Task: estimate the PET-OMat-S (machine-learned potential) result for the (001) surface of NiCuAl (space group Cmcm) (9.5 Å slab).
Answer: surface energy γ 1.80 J/m2

Q: What does PBEsol give for Cd substituting for Au in Ba2AuZn3 (space group Fmmm) (1 in 4)?
A: The electronic density of states near the Fermi level (within about 0.4 eV) is 0.705 states/eV per atom.

Q: What does r2SCAN give for an Er atom occupying a Mo lattice site in β-molybdenum digermanide (space group I4/mmm) (1 in every 9 substituted) (remark: doubtful)?
A: The substitution energy E_sub is 0.39 eV.

Q: What does PBEsol give for a neutral In monovacancy in InAl3P3As (space group R3m) (supercell size: 32 atoms) (remark: doubtful: the moment doesn't fit the electron count, so bands are partly filled on this k-mesh)?
A: The total spin magnetic moment of the cell is 0.631 Bohr magnetons and the maximum local spin moment is 0.265 Bohr magnetons.

Task: estimate the r2SCAN result for a Sr atom occupying a La lattice site in rhombohedral perovskite lanthanum chromite (1 in every 8 substituted).
Answer: substitution energy E_sub 2.60 eV

Task: estimate the HSE06 result for Pt6AgAu3Cu4 (space group P1) (remark: doubtful: it includes the strain energy of another functional's geometry).
Answer: mixing energy relative to Pt3Ag2Cu2 and Pt3Au2Cu2 in the C2/m structure -2.207 meV/atom

Q: What does mBEEF give for a (110)-oriented slab of Sc5GeS4 (approximately 12 Å thick, {210} in cubic notation, with indium replacing the outermost scandium)?
A: The electronic density of states near the Fermi level (within about 0.2 eV) is 0.211 states/eV per atom.

Q: What does r2SCAN give for VWGeSi3 (space group P4mm)?
A: The unit-cell parameter a is 3.198 Å and the unit-cell parameter c is 7.877 Å.

Task: estimate the PBEsol result for Hf2InB2 (space group Cmmm).
Answer: compression modulus 127 GPa

Task: estimate the r2SCAN result for a neutral Ti vacancy in ZrTi2Fe3 (space group P4/mmm) (54-atom cell).
Answer: average outward breathing displacement of the defect's nearest neighbours 0.070 Å and maximum host-atom displacement 0.141 Å

Task: estimate the PBEsol result for IrPdPtAgO6 (space group R3).
Answer: C33 181.2 GPa, C44 26.67 GPa, highest phonon frequency at q = 0 for the cell used in the calculation 584.9 1/cm, mixing energy relative to IrPt2AgO6 and IrPd2AgO6 in the R3 structure 10.87 meV/atom, ν (Hill average) 0.431 and polycrystalline longitudinal sound velocity 4.650 km/s

Task: estimate the r2SCAN+SOC result for the (100) surface of PdAg2 (space group Pnma) (11.5 Å slab).
Answer: electronic density of states near the Fermi level (within about 0.2 eV) 0.282 states/eV per atom

Task: estimate the HSE06 result for an Ag atom occupying a Rh lattice site in Y3IrRhPtZn3 (space group P3) (1 in every 6 substituted).
Answer: electronic density of states near the Fermi level (within about 0.4 eV) 0.452 states/eV per atom

Task: estimate the r2SCAN result for the (110) surface of B2 thorium monoantimonide (13.5 Å slab).
Answer: calculated band gap 0.00 eV

Task: estimate the LDA result for BaSn2Te3 (space group C2/c) (remark: doubtful).
Answer: electron band mass 0.13 m0

Task: estimate the HSEsol result for the (101) surface of VMo4GeSi2 (space group I4/mcm) (4.3 Å film).
Answer: calculated band gap 0.00 eV

Task: estimate the rVV10 result for Pb5S2I6 (space group C2/m).
Answer: calculated minimum direct band gap 1.676 eV
As measured, Pb5S2I6 (C2/m) has an optical gap of 2.0 eV (single crystal, 298 K, approximate value, reflectance).

Q: What does MACE-MPA-0 (machine-learned potential) give for Cu2Pd8Pt (space group C2/m)?
A: The compression modulus is 156 GPa.

Task: estimate the HSE06 result for CrIn2SbO8 (space group Cmmm).
Answer: calculated max. energy gap near EF 1.576 eV, calculated energy of the lowest unoccupied state relative to the highest occupied state 1.576 eV and maximum local spin moment 1.082 Bohr magnetons

Task: estimate the r2SCAN result for a neutral Hg antisite on the Tl site in HgTl2F2 (space group I4/mmm) (supercell size: 25 atoms).
Answer: average outward breathing displacement of the defect's nearest neighbours -0.037 Å and maximum host-atom displacement 0.497 Å

Q: What does r2SCAN give for a Bi atom occupying a P lattice site in CdSnPAs (space group P1) (1 in every 10 substituted)?
A: The unit-cell parameter a is 6.058 Å, the unit cell dimension b is 6.088 Å, the unit-cell parameter c is 7.321 Å, the avg. dopant–NN distance (4 neighbors) is 2.847 Å and the change in cell volume per atom is 2.001 %.

Q: What does WC give for the (0001) surface of Ru3Co (space group P63/mmc) (8.3 Å film)?
A: The WF is 5.23 eV.

Q: What does PET-OMat-S (machine-learned potential) give for NaTl2BiI6 (space group R3)?
A: The C44 is 3.78 GPa and the ν (Hill average) is 0.374.

Task: estimate the rev-vdW-DF2 result for B substituting for C (next to 6 Nb) in Nb3WAl2C2 (space group P3m1) (1 in 8).
Answer: electronic density of states near the Fermi level (within about 0.4 eV) 0.379 states/eV per atom

Q: What does EAM (force field) give for Ta8Mo (space group I4/mmm)?
A: The G_VRH is 71.01 GPa, the Young's modulus (Voigt–Reuss–Hill average) is 190.3 GPa, the C11 is 269.4 GPa, the C12 is 162.5 GPa, the C13 is 163.0 GPa and the C33 is 264.0 GPa.

Q: What does HSE06 give for the (110) surface of Sr2Ir (space group Fm-3m) (7.6 Å slab)?
A: The WF is 2.78 eV.

Q: What does MEAM (force field) give for Fe3Co2Ni (space group P4mm) (remark: without LO-TO splitting)?
A: The top zone-centre optical mode is 291 1/cm.

Task: estimate the r2SCAN result for ZrMoS2Te2 (space group P3m1).
Answer: electronic density of states near the Fermi level (within about 0.4 eV) 0.356 states/eV per atom

Q: What does EAM (force field) give for the (101) surface of Ag9Cu (space group P4/mmm) (11.3 Å slab)?
A: The surface energy γ is 1.04 J/m2.

Task: estimate the r2SCAN+rVV10 result for Mn3V2PtC2 (space group Cm) (remark: doubtful).
Answer: ΔHf -0.32 eV atom⁻¹

Task: estimate the rev-vdW-DF2 result for a 2D sheet of Pt3PdS8 (space group R-3m) (thickness of 2 layers).
Answer: conduction band minimum below the vacuum level 5.47 eV

Task: estimate the optB88-vdW result for the (311) surface of L12 TaCo3 (5.4 Å slab).
Answer: electronic density of states near the Fermi level (within about 0.2 eV) 1.304 states/eV per atom, spin polarization near EF -44.73 % and maximum local spin moment 1.293 Bohr magnetons